Simulation summary

[r2SCAN+rVV10] (2×1)-reconstructed Ge(100) surface with each dimer atom capped by a single H, band of the Ge-Si stretch of Si bonded to three C and Ge (one mode per cell) at the reacting site after the step Ge-H* + SiMe3(NMe2) → Ge-SiMe3* + HNMe2, in-plane cell area of 1.3 nm² (remark: not checked against measurements; the product may have lower forms): infrared intensity (per cell, field normal to the surface) = 2.8 km/mol
[LDA on r2SCAN+rVV10 geometries] MFM capacitor of wurtzite-structure Al0.67Sc0.33N (0001) on Pt(111) and under Pd(111), with the electrodes shorted, 8 cation planes thick, ordered alloy with zigzag chains of the rarer cation, fcc Pt and fcc Pd strained to fit the film, abrupt single-domain model, at the top electrode (remark: the same calculation in r2SCAN+rVV10 missed its lab check; includes any change in the interface's bonding): change in the electron barrier on polarization switching (pointing away from the electrode minus toward it) = 0.23 eV
[HSE06] bixbyite Y2O3, H in an interstitial position, net magnetization 1 μB (q = 0), 0 μB (q = -1), metastable geometry for q = 0 (remark: one charge is never the lowest (negative U); the host also self-traps holes; from an extrapolated curve; such barriers missed their lab check, and real ones can be far lower): classical capture barrier from the configuration-coordinate curves (hole capture at charge -1) = 0.08 eV
[HSE06-D3(BJ)//r2SCAN+rVV10] CrF3(01-12) at its fivefold site, reaction Cr(hfac)3* → Cr vacancy + Cr(hfac)3(g) at a top Cr atom (originally bonded to 5 F), surface area of 1.27 nm² per cell (remark: not checked against measurements; a state may be metastable; crowded by its periodic images; includes a rearrangement of the surface): desorption energy of the etch product = 2.55 eV
[r2SCAN ΔSCF on r2SCAN+rVV10 geometries] HfO2(-111) (monoclinic, hydroxylated, 2.3 terminal OH nm⁻² + 2.3 bridging OH nm⁻²), surface O atom (bonded to 3 Hf, and to Ge of the adsorbate; 1.3 Å below the adsorbate-free surface's top heavy atom) beside reacted GeCl4 (split into Cl3Ge (on Hf and O) and Cl (on Hf)), adsorption density 0.76 nm⁻² (remark: its lab check passed, but had no case like this; other products may be lower): core-level O 1s binding energy (from the vacuum level of the adsorbate-free surface, calibrated to one measured line) = 535.11 eV, core-level O 1s binding-energy shift (relative to the substrate's own line) = -0.09 eV, initial-state part of the O 1s shift (relative to the substrate's own line) = -0.02 eV, final-state (screening) part of the O 1s shift (relative to the substrate's own line) = -0.07 eV
[ωB97X-D3(BJ)] protonolysis reaction Sn(NH2)3Cl(g) + NH3(g) → Sn(NH2)4(g) + HCl(g): Sn-N distance (new bond in the first product) = 2.01 Å, Sn-N Mayer bond order (new bond in the first product) = 0.99, Hirshfeld charge on the Sn in the first product = 0.68 e, H-Cl distance (new bond in the second product) = 1.28 Å, H-Cl Mayer bond order (new bond in the second product) = 0.99
[PBEsol] SiO2(101) (α-cristobalite, 4.9 single silanols/nm²), band of the O-H stretch of hydrogen-bonded OH bonded to Si (the lower in wavenumber of 2 such; one mode per cell) at the reacting site after the step O-H* + Hf(OiPr)4 → O-Hf(OiPr)3* + iPrOH, in-plane cell area of 1.6 nm² (remark: not checked against measurements; another conformer than in r2SCAN+rVV10; the product may have lower forms): infrared intensity (per cell, field normal to the surface) = 340 km/mol
[binary-encounter-Bethe (BEB) theory on G0W0 levels//ωB97X-D3(BJ)] gaseous Si(NHSiMe3), name: (trimethylsilylamido)silicon (remark: not checked against measurements): electron-impact ionization rate coefficient (Maxwellian electrons, kT = 2 eV) = 1.3e-15 m³/s, electron-impact ionization rate coefficient (Maxwellian electrons, kT = 3 eV) = 7e-15 m³/s, electron-impact ionization rate coefficient (Maxwellian electrons, kT = 5 eV) = 3.5e-14 m³/s, electron-impact ionization rate coefficient (Maxwellian electrons, kT = 10 eV) = 1.6e-13 m³/s
[DD-RSH-CAM] tetragonal perovskite TiBaO3, Pt substituting for Ba (remark: the perfect host is probably unstable at 0 K): zero phonon line (electron capture at charge +1) = 2.55 eV, relaxation energy (electron capture at charge +1) = 1.18 eV, mean phonon energy (electron capture at charge +1) = 73 meV, lower bound on the Huang Rhys factor (electron capture at charge +1) = 16.2, classical barrier to nonradiative capture (electron capture at charge +1) = 0.40 eV, emission peak if radiative (electron capture at charge +1) = 1.37 eV
[TASK] an N vacancy with added F near the interface of Al2O3 on GaN(0001), 0.9 Å into the GaN from interface 2, the N face, (000-1), of GaN against Al2O3 (remark: one site in one model; the same calculation in HSE06 missed its lab check): transition level above valence band of GaN (+2/0) = 2.44 eV
[ωB97M-V/SMD//B3LYP-D4] intermediate in the aqueous oxidation of the Si-Si bond of SiH2(NH2)-SiH3 (a cluster model of silicon-rich nitride) by peracetic acid, 3 further explicit waters, etchant at 1 mol/L, multistep oxidation; at this point: adduct: Si-Si Wiberg bond order (bond to the leaving group) = 0.96, intrinsic atomic orbital charge on the central Si = 0.80 e, intrinsic atomic orbital charge on the leaving Si = 0.33 e, Si-O Wiberg bond order (new bond) = 0.46
[PBEsol] interfacial Ni in Mo(110)/bcc Ta(110) matched in a coincidence cell, 1 solute per 0.63 nm², 9:8 surface unit cell match, twist angle 19.5°, Ta strain 1.1% and 1.1% (remark: not checked against measurements; an idealized interface, with no sites tried inside the Ta; an atom of the conductor has entered the other material): segregation energy from a substitutional site in bulk Mo (negative if bound) (most stable site) = -1.21 eV